Relaxed structures from a DFT study of interstitial H near the interface of ZrO2/SiO2 on Si(001)

They can include metastable forms and reference structures, such as a clean host or a free molecule. Learned potentials proposed many of the starting structures, and made any amorphous part.

A periodic cell (H9O260Si244Zr66, charge -1), relaxed in HSE06:
579
Lattice="10.8885 10.8885 0 -10.8885 10.8885 0 1.0815 -0.3679 38.1182" pbc="T T T"
O -8.028 13.604 0.184
O 2.86 13.602 0.185
O -2.562 18.992 0.247
O -2.564 8.1 0.251
Si -1.423 9.254 0.3
Si -6.854 14.731 0.306
Si 4.037 14.726 0.304
Si -1.42 20.146 0.289
Si 1.599 1.717 0.432
Si 2.006 7.038 0.391
Si 1.6 12.603 0.437
Si 2.01 17.928 0.386
Si -3.684 6.96 0.524
Si -6.778 9.378 0.454
Si 4.108 9.375 0.454
Si -3.68 17.851 0.523
Si -1.708 3.562 0.641
Si -3.379 12.675 0.596
Si 7.509 12.671 0.592
Si -1.706 14.451 0.645
Si 0.248 8.133 1.573
Si -8.058 10.933 1.643
Si 2.831 10.93 1.647
Si 0.25 19.023 1.566
Si 3.026 5.449 1.739
Si -2.408 10.895 1.742
Si 8.483 10.894 1.738
Si -5.214 13.659 1.681
Si 5.676 13.655 1.68
Si 3.028 16.336 1.734
Si -2.577 5.372 1.827
Si -5.252 8.18 1.775
Si 5.638 8.179 1.774
Si -2.575 16.262 1.829
Si 0.105 2.747 1.873
Si 0.106 13.634 1.878
Si -1.099 6.78 3.021
Si -9.357 9.522 3.019
Si 1.53 9.521 3.023
Si -6.615 12.257 3
Si 4.274 12.255 3.001
Si -1.096 17.672 3.018
Si 1.561 4.145 3.088
Si -6.549 6.787 3.147
Si 4.341 6.788 3.149
Si -3.854 9.56 3.074
Si 7.036 9.56 3.07
Si 1.563 15.034 3.087
Si -1.103 1.281 3.212
Si -3.963 4.093 3.181
Si -1.104 12.169 3.216
Si -3.963 14.984 3.182
Si -7.976 8.179 4.407
Si -2.481 8.152 4.394
Si 2.913 8.178 4.409
Si -5.259 10.905 4.407
Si 5.632 10.904 4.407
Si -7.959 13.617 4.399
Si 2.931 13.617 4.399
Si -2.48 19.042 4.392
Si -2.538 2.695 4.458
Si 0.215 5.474 4.463
Si -10.631 10.824 4.514
Si 0.257 10.823 4.518
Si -2.539 13.585 4.46
Si 0.216 16.364 4.46
Si -5.246 5.454 4.557
Si -5.246 16.343 4.558
Si -1.155 4.079 5.795
Si 4.251 4.069 5.825
Si -3.831 6.822 5.824
Si 1.568 6.832 5.802
Si -6.603 9.532 5.782
Si -1.151 9.484 5.819
Si 4.287 9.532 5.783
Si -9.283 12.248 5.806
Si -3.907 12.24 5.803
Si 1.607 12.248 5.807
Si 6.983 12.24 5.802
Si -1.155 14.969 5.794
Si 4.253 14.957 5.825
Si -3.831 17.712 5.823
Si 1.569 17.722 5.801
Si -1.151 20.375 5.816
Si -2.526 10.873 7.136
Si 8.365 10.874 7.135
Si 0.213 2.715 7.153
Si -2.496 5.436 7.185
Si 2.91 5.46 7.159
Si 0.207 8.145 7.188
Si -5.227 8.179 7.157
Si 5.663 8.18 7.159
Si -7.938 10.895 7.18
Si 2.953 10.895 7.181
Si -5.252 13.606 7.163
Si 0.215 13.605 7.152
Si 5.638 13.605 7.161
Si -2.496 16.327 7.184
Si 2.911 16.35 7.156
Si 0.207 19.036 7.186
Si -1.173 1.351 8.497
Si -3.889 4.07 8.519
Si 1.559 4.102 8.513
Si -6.593 6.799 8.512
Si 4.296 6.799 8.512
Si -9.319 9.519 8.519
Si -3.863 9.533 8.524
Si 1.573 9.517 8.518
Si 7.029 9.535 8.523
Si -1.172 12.239 8.494
Si -6.577 12.255 8.546
Si 4.316 12.255 8.546
Si -3.889 14.96 8.518
Si 1.562 14.993 8.509
Si -1.145 6.793 8.559
Si -1.145 17.686 8.557
Si 0.169 10.857 9.847
Si 2.95 2.772 9.862
Si -5.241 5.434 9.884
Si 0.208 5.428 9.911
Si 5.648 5.436 9.884
Si -7.937 8.172 9.879
Si -2.525 8.162 9.901
Si 2.953 8.17 9.88
Si 8.367 8.166 9.903
Si -5.197 10.9 9.891
Si 5.697 10.899 9.892
Si 11.056 10.858 9.852
Si -2.54 13.586 9.874
Si 8.347 13.584 9.878
Si 2.955 13.664 9.857
Si 0.211 16.321 9.904
Si 1.557 1.369 11.099
Si 1.563 12.257 11.088
Si -1.208 4.073 11.223
Si -3.902 6.801 11.246
Si 1.586 6.809 11.239
Si 6.989 6.803 11.244
Si -6.535 9.523 11.222
Si 4.36 9.519 11.222
Si -1.202 14.965 11.213
Si 1.585 17.7 11.237
Si 4.315 4.095 11.293
Si -1.184 9.526 11.281
Si 9.705 9.529 11.289
Si -3.864 12.237 11.305
Si 7.027 12.234 11.312
Si 4.317 14.983 11.295
Si -7.922 10.965 12.426
Si 2.971 10.965 12.415
Si 0.176 13.535 12.446
Si 0.166 2.641 12.461
Si -2.556 5.447 12.606
Si 2.966 5.507 12.63
Si 0.216 8.161 12.596
Si -2.547 16.34 12.597
Si 2.964 16.398 12.626
Si 0.222 19.052 12.6
Si -5.211 8.166 12.658
Si 5.684 8.165 12.663
Si -2.559 10.839 12.711
Si 8.329 10.837 12.726
Si -5.21 13.61 12.679
Si 5.676 13.605 12.684
Si 1.524 4.038 13.725
Si 1.67 9.595 13.749
Si 1.531 14.923 13.723
Si -9.221 9.595 13.768
Si -1.103 12.203 13.934
Si -1.162 6.808 13.953
Si -6.613 12.201 13.95
Si 4.275 12.189 13.951
Si 9.78 12.199 13.961
Si -3.87 14.997 14.048
Si -1.155 17.697 13.951
Si -6.642 6.911 14.078
Si 4.258 6.903 14.081
Si 7.007 14.991 14.062
Si -3.886 9.471 14.166
Si 7.006 9.464 14.183
Si 2.617 2.522 15.089
Si 0.039 5.17 15.091
Si 2.621 13.404 15.089
Si 0.047 16.058 15.084
Si 0.564 0.176 15.189
Si -2.169 2.949 15.237
Si -7.604 8.777 15.243
Si 3.27 8.76 15.23
Si -5.787 10.401 15.245
Si 0.562 11.069 15.16
Si -2.159 13.838 15.213
Si -5.047 5.748 15.349
Si 5.868 5.749 15.349
Si 5.091 10.387 15.254
Si -2.659 7.837 15.485
Si 8.255 7.835 15.503
O 1.563 1.392 15.61
O 1.558 12.279 15.606
O -1.053 4.073 15.685
O -1.046 14.96 15.673
O -3.837 6.754 15.766
O 7.075 6.754 15.783
H 0.823 5.791 16.179
H 0.832 16.678 16.171
O 3.025 3.341 16.426
O 3.038 14.218 16.428
O -2.692 13.063 16.545
O 0.304 10.246 16.552
H -5.503 10.825 16.645
O 8.186 13.077 16.579
O 0.335 21.143 16.595
O 2.461 8.633 16.678
H 5.367 10.817 16.653
O 2.517 19.565 16.716
O 5.165 5.364 16.759
O 5.13 16.289 16.77
O -2.014 8.087 16.977
O -1.956 18.974 16.982
Si 1.268 9.359 17.529
Si 1.309 20.265 17.572
O -4.406 14.371 17.94
O 6.505 14.456 17.945
Si 2.591 3.395 17.985
O -0.855 5.932 18.03
Si -2.995 13.587 18.05
Si 2.587 14.275 17.983
O -0.822 16.817 18.035
O 1.084 4.021 18.132
Si 7.883 13.618 18.079
O 1.082 14.899 18.12
Si -1.129 7.518 18.227
O 0.296 8.274 18.216
Si -5.537 15.501 18.171
Si 5.329 15.536 18.18
Si -1.074 18.404 18.239
O 0.366 19.141 18.238
O -1.637 3.492 18.535
O -1.648 14.386 18.499
O 3.855 4.182 18.647
O -8.241 12.795 18.581
O 2.629 12.786 18.575
Si -0.375 4.525 18.7
O -8.911 10.275 18.736
O 1.962 10.257 18.674
O 3.842 15.071 18.66
Si -0.376 15.398 18.695
O -3.327 12.373 19.032
O 7.479 12.433 19.072
O 5.991 5.526 19.335
O -4.957 5.575 19.361
Si 2.044 11.633 19.523
H 2.158 7.184 19.554
Si -8.817 11.667 19.567
O -1.894 7.762 19.658
O -1.822 18.654 19.67
O 0.539 12.091 19.927
O 0.572 1.275 19.954
O -4.237 10.11 20.05
O 6.696 10.089 20.02
O -0.171 4.776 20.271
Si -3.333 11.442 20.342
Si 7.548 11.433 20.333
O -0.181 15.608 20.271
O 9.142 11.17 20.529
O -1.761 11.078 20.587
O 4.182 8.145 20.709
Si 2.843 7.23 20.848
Si -4.496 5.216 20.878
O -7.933 11.526 20.904
O 2.932 11.47 20.856
Si -4.506 16.085 20.877
Si -0.481 1.051 21.135
O -3.058 4.544 21.128
Si -0.469 11.852 21.148
O 3.213 5.694 21.224
O -3.062 15.422 21.151
Si -1.675 8.001 21.259
Zr 5.905 8.82 21.304
Si -1.683 18.888 21.28
Zr -4.882 8.836 21.394
O -5.608 15.066 21.511
O 5.3 15.075 21.523
O -4.49 6.684 21.578
O 6.352 6.658 21.576
O -0.399 8.837 21.582
O 7.046 12.042 21.737
O -3.819 12.132 21.708
O -0.515 19.852 21.678
O 3.27 16.676 21.76
Zr -1.171 4.494 21.895
O -0.821 13.255 21.948
Zr -1.183 15.337 21.895
O -0.844 2.439 21.954
O 1.933 7.812 22.029
O -6.729 8.257 21.95
O 7.854 8.554 22.045
Si 3.823 4.506 22.098
O -1.589 6.594 22.114
O -2.985 8.619 22.082
O -1.544 17.473 22.12
O 2.86 3.219 22.229
O 2.869 14.064 22.208
O 1.574 18.612 22.239
Si 3.904 15.28 22.274
O 0.18 0.312 22.416
O 0.223 11.099 22.408
Si 3.038 18.104 22.465
O 5.276 10.165 22.703
O -5.484 10.308 22.669
Zr 3.14 11.917 22.767
Zr -7.737 11.99 22.829
Zr 0.9 9.085 23.072
O 0.406 4.868 23.218
O 0.391 15.693 23.221
Zr 0.71 20.146 23.2
Zr -3.29 6.667 23.43
Zr 7.566 6.701 23.378
O -8.278 10.012 23.354
O 2.684 10.008 23.406
Zr 6.567 11.697 23.629
Zr -4.304 11.793 23.619
O 3.742 4.92 23.709
O 4.856 12.763 23.663
O -6.007 12.872 23.7
O 1.614 1.887 23.795
O 1.626 12.714 23.793
O -4.405 5.048 23.948
O 3.871 15.486 23.928
O -4.436 15.982 23.913
Zr -0.44 1.59 24.042
O -2.016 4.896 24.027
Zr -0.436 12.423 24.03
O -2.039 15.792 24.014
O -4.996 7.649 24.128
O 5.878 7.692 24.068
O -2.48 12.929 24.073
O 8.412 12.885 24.089
O 3.36 18.121 24.13
Zr 1.896 3.918 24.201
Zr -6.449 9.25 24.238
Zr 1.851 14.726 24.233
O 3.44 7.465 24.533
Zr 4.41 9.261 24.477
O 0.627 7.831 24.669
O 10.679 10.676 24.846
Zr -0.47 16.949 24.8
O 0.589 18.758 24.762
Zr -0.437 6.05 24.852
O -2.143 7.469 24.887
O -0.266 10.683 24.882
O -2.15 18.378 24.86
Zr 4.976 6.029 25.026
O -4.649 10.19 24.989
O 6.282 10.171 25.042
Zr 7.513 14.514 25.137
Zr -3.4 14.564 25.099
Zr 5.035 16.847 25.095
O -7.168 11.228 25.209
O 0.122 3.138 25.326
O 3.72 11.205 25.344
O 0.124 13.965 25.332
O 1.376 16.397 25.531
O 1.395 5.525 25.593
O -4.301 12.596 25.64
O 6.563 12.6 25.605
Zr 4.521 13.105 25.809
O 2.746 3.092 25.927
Zr -6.33 13.107 25.874
O 2.708 13.946 25.983
O -5.325 14.938 25.963
O -7.183 8.78 26.134
O 5.595 14.931 26.061
Zr 2.135 18.22 26.127
Zr 2.221 7.369 26.154
O -4.192 6.321 26.448
O 6.693 6.322 26.418
O 3.851 8.889 26.504
O 8.636 9.833 26.629
O 3.752 16.936 26.629
O -1.095 6.045 26.729
O 3.791 6.008 26.678
O -2.265 9.78 26.651
O -1.09 16.921 26.687
Zr -2.573 7.619 26.895
Zr 8.312 7.608 26.861
Zr -0.335 10.476 26.903
Zr 10.547 10.487 26.906
Zr -4.051 10.68 26.865
Zr 6.838 10.667 26.921
O 1.508 0.849 27.01
O -2.891 3.778 27.036
O 1.299 9.167 27.029
Zr -7.85 10.484 27.038
O 1.462 11.73 27.046
O -2.926 14.669 27.014
O 1.284 20.056 27.007
O -0.923 1.529 27.155
Zr 0.954 2.794 27.208
Zr 3.055 10.554 27.217
O -0.957 12.401 27.185
Zr 0.923 13.66 27.242
O -6.161 11.771 27.485
O 4.731 11.925 27.524
O 6.606 8.826 27.728
O -4.385 8.867 27.707
Zr -4.38 4.962 28.004
Zr -4.409 15.839 27.951
O -0.91 18.848 28.14
O -0.913 7.954 28.177
O 1.888 17.783 28.181
O -0.477 3.966 28.329
O 1.954 6.934 28.268
O -3.619 12.048 28.314
O 7.293 12.072 28.314
O -0.504 14.853 28.327
O 2.262 3.774 28.446
Zr -2.013 13.421 28.537
O -5.956 14.523 28.504
O 2.257 14.669 28.452
Zr -1.969 2.533 28.551
Zr 3.35 5.502 28.641
O 4.918 14.635 28.625
Zr 3.36 16.384 28.639
O -2.865 17.08 28.643
O -2.868 6.213 28.679
Zr -0.933 5.905 28.898
Zr -0.935 16.796 28.869
O -5.689 6.439 28.977
O 5.213 6.391 29.009
O -8.089 9.698 29.024
O -0.28 10.368 29.025
O 10.624 10.368 29.01
Zr 0.827 19.432 29.12
Zr 0.812 8.548 29.16
O 2.694 9.782 29.167
Zr -5.278 12.791 29.342
Zr 5.617 12.849 29.323
Zr 5.805 8.313 29.534
Zr -5.098 8.358 29.546
O 0.867 1.906 29.556
O 0.882 12.802 29.565
O -3.607 14.376 29.559
O 7.308 14.381 29.558
O 5.409 10.465 29.72
O -5.476 10.506 29.829
O -7.159 12.415 30.037
O 3.763 12.432 30.063
O 0.154 6.956 30.288
O 0.154 17.873 30.265
Zr 2.339 2.968 30.36
O -1.668 12.771 30.431
O 9.226 12.761 30.445
Zr 2.344 13.867 30.358
O 2.893 5.079 30.54
O 2.87 16.016 30.523
O -3.501 8.234 30.57
O 7.39 8.208 30.573
Zr -7.274 10.377 30.678
Zr 3.685 10.397 30.727
Zr -0.019 11.39 30.754
Zr 10.882 11.39 30.752
O -1.344 4.639 30.948
O -1.339 15.534 30.946
O 0.914 20.275 31.041
O -6.447 8.501 31.079
O 4.483 8.509 31.096
O 0.808 9.37 31.088
O -5.055 13.417 31.418
O 5.858 13.406 31.423
Zr 7.916 14.145 31.574
Zr -2.98 14.153 31.554
O 1.956 0.878 31.781
O 1.953 11.751 31.782
O 1.06 3.692 31.857
O 1.073 14.595 31.859
Si -3.188 8.438 32.138
Si 7.711 8.43 32.136
Si -0.306 4.499 32.163
O 3.524 14.303 32.235
Si -0.3 15.398 32.16
O 3.499 3.387 32.264
O -3.804 4.953 32.284
Zr 0.248 7.887 32.343
O -3.797 15.845 32.281
Zr 0.276 18.792 32.317
O 2.422 7.221 32.433
O -1.737 7.868 32.425
O 2.422 18.121 32.438
O -1.709 18.783 32.403
O -3.434 9.984 32.511
O 7.453 9.979 32.499
O -1.022 11.031 32.475
O 9.876 10.995 32.463
Zr 2.514 5.188 32.637
Zr 2.523 16.092 32.635
Si -6.059 13.498 32.697
Si 4.832 13.501 32.685
O 0.344 5.823 32.803
O -3.089 12.634 32.82
O 7.821 12.619 32.828
O 0.348 16.733 32.783
O -7.688 9.857 32.885
O 3.211 9.852 32.9
O -4.379 7.615 32.963
O 6.534 7.609 32.978
O 4.251 12.018 33.044
Zr -6.812 7.983 33.149
Si -2.491 11.174 33.112
Si 8.408 11.153 33.11
O -6.624 12.016 33.074
O 4.759 5.963 33.171
Zr 4.071 7.965 33.156
Si -8.139 11.385 33.165
Si 2.737 11.377 33.167
O 4.748 16.853 33.163
O -1.093 3.6 33.296
Si -4.498 5.964 33.297
Si 6.402 5.96 33.303
O -1.076 14.499 33.3
O -5.458 14.2 34.044
O 5.43 14.189 34.04
O 0.305 19.607 34.136
O 0.295 8.721 34.151
O 1.929 0.803 34.49
O 1.929 11.684 34.498
O 2.432 5.226 34.605
O 2.428 16.12 34.6
O -3.691 5.856 34.713
O -2.635 10.982 34.736
O 8.266 10.964 34.734
O -3.68 16.729 34.717
Si -0.889 3.441 34.944
Si -0.88 14.335 34.945
O 3.414 7.631 35.02
O 3.422 18.523 35.012
O 0.632 2.887 35.309
O 0.638 13.774 35.315
O 3.493 2.535 35.545
O -1.256 4.905 35.513
O -1.624 7.46 35.473
O -2.073 13.402 35.472
O 3.496 13.412 35.542
O 8.814 13.39 35.471
O -1.238 15.799 35.52
O -1.619 18.35 35.461
Si 1.966 1.949 35.64
Si 2.445 6.467 35.635
Si -0.133 8.136 35.58
Si 1.967 12.833 35.646
Si -5.773 13.687 35.569
Si 5.119 13.672 35.565
Si 2.45 17.362 35.629
Si -0.128 19.029 35.566
Si -2.401 6.058 35.685
O -4.675 12.477 35.729
O 6.215 12.459 35.716
Si -2.39 16.945 35.685
Si -3.065 12.149 35.76
Si 7.825 12.132 35.755
O 0.942 6.99 35.946
O 0.95 17.888 35.943
O -0.084 9.212 36.829
O -5.457 14.683 36.827
O 5.44 14.667 36.823
O -0.086 20.104 36.817
O 1.885 1.24 37.099
O 2.874 5.895 37.099
O 1.887 12.125 37.104
O 2.88 16.787 37.092
O -3.029 5.994 37.184
O -3.02 16.885 37.183
O -2.729 11.68 37.262
O 8.156 11.67 37.26
H -0.146 3.625 37.434
H -5.046 9.583 37.364
H 5.837 9.581 37.364
H -0.143 14.511 37.438
O -6.781 7.881 38.099
O 4.104 7.879 38.102
